DFT results

Within r²SCAN+rVV10 with HSE06 band edges, the point defect Sb_i in Cs3Al2Sb3 (P2_1/m) is found to have a transition level ε(+/0) measured from the VBM of 0.64 eV, a transition level ε(+/0) measured down from the CBM of 0.62 eV, a transition level ε(0/−) measured from the VBM of 0.82 eV and a transition level ε(0/−) measured down from the CBM of 0.44 eV. Zr vacancy in CaZr2TeO8 (Cmmm) was studied in hybrid DFT (HSE06), where its transition level ε(−/2−) measured from the VBM equals 1.73 eV, its transition level ε(−/2−) measured down from the CBM equals 2.21 eV, its transition level ε(2−/4−) measured from the VBM equals 2.70 eV and its transition level ε(2−/4−) measured down from the CBM equals 1.24 eV.